Calculations on the transition state of silicon in-diffusion at the aluminum-terminated Al<sub>3</sub>Ti(110) surface (θ_Si = 1.4 atoms/nm², between the lowest surface minimum and the lowest subsurface minimum at depth ≤ 2.15 Å) with rev-vdW-DF2 (remark: the saddle leads to a state with a displaced host atom) yield a ν<sub>⊥</sub>(Si) (lower of two modes perpendicular to the path, fixed host) of 309 cm⁻¹ and a Si vibrational frequency (higher of two transverse modes, frozen lattice) of 345 cm⁻¹.
With rev-vdW-DF2, we obtain for Ru(10-11) with subsurface interstitial Si (1.5 silicon atoms per nm², in the most stable of the sites lying 2.15 to 4.3 Å under the surface) (remark: metastable, as a structure with a displaced host atom lies over 1 eV lower) a Si vib. freq. (fixed host, min. of 3 modes) of 273 cm⁻¹, a Si vibrational frequency (second highest of three modes, frozen lattice) of 464 cm⁻¹ and a frequency ν of the stiffest of the three localized Si modes with the host held fixed of 476 cm⁻¹.